DFT results

Task: estimate the r²SCAN+U result for ScCrF5 [Imma, orthorhombic].
Answer: formation energy from the elements -3.54 eV/atom

Task: estimate the DFT (r2SCAN) result for MnPd2Zn [Pmma, orthorhombic].
Answer: formation energy from the elements -0.46 eV/atom

Task: estimate the r²SCAN+rVV10 result for NbV2Se2 [P-3, trigonal].
Answer: formation energy from the elements -0.33 eV/atom

Q: What does r²SCAN+rVV10 give for Hf3O5(O2) [Immm, orthorhombic]?
A: The formation energy from the elements is -3.15 eV/atom.